Crystal  Functional  Remark  Highest phonon wavenumber at q = 0 (without LO–TO splitting) [cm-1]
B4 MgSe  DFT-PBEsol  without LO-TO splitting  288